First-principles data

[HISS] EuCuGa₃(100) slab (space group I4mm), 4.2 Å film (remark: not the ground state; doubtful): electronic DOS in a window of about ±0.2 eV centered on the Fermi energy = 0.513 states/eV per atom